First-principles data

m-hafnium oxide, As_Hf center, net spin 0 μB at charge -3 and 1 μB at charge -4
functional: HISS
remark: one charge is never the lowest (negative U); the same atoms are lower as another defect; a lower electronic state was found; it has rearranged away from the named sites; the host also self-traps holes; such values missed their lab check
vertical emission energy if radiative (hole capture at charge -4): 3.16 eV